Simulation summary

Formula & Symmetry & Theory & Result & lab value \\
\hline
Hf$_{2}$VC & P6$_{3}$/mmc, #194 & DFT (PBEsol) & compression modulus 145 GPa & - \\
Ti$_{2}$Se & P6$_{3}$/mmc, #194 & LAK & density of states within about 0.2 eV of the Fermi energy 0.670 states/eV per atom & - \\
Y$_{2}$S$_{3}$ & C2/c, #15 & r2SCAN meta-GGA & ρ$_{calc}$ 3.517 g/cm³; mean NN distance 2.700 Å; length of lattice vector a 6.983 Å; lattice constant b 11.60 Å; length of lattice vector c 6.791 Å; interaxial angle β in the conventional cell 109.8 deg & Y2S3 (monoclinic, P21/m): density = 3.87 g/cm³ (theoretical density) \\
BeCd$_{2}$S$_{2}$Se & Imm2, #44 & PET-MAD-S 1.6 (machine-learned potential) & lowest zone-center optical phonon frequency (negative if imaginary) 45.45 1/cm & - \\